Simulation summary

Calculations on Sc2SSe2 (Immm) with PBEsol yield a volume of 22.3 Å³/atom.
Calculations on C54 TiSi2 (Fddd) (+2% biaxial strain in the (010) plane, other dimensions held) with r2SCAN yield a phonon-limited resistivity at 300 K of 13.0 μΩ cm. In experiments on unstrained TiSi2 (Fddd), the resistivity is 18 μΩ cm (298 K).
With AM05, we obtain for Ir4Co (I4/m) a volume of 13.3 Å³/atom.
Calculations on TiNbRu2 (P4/mmm) with AM05 yield a calculated band gap of 0.00 eV.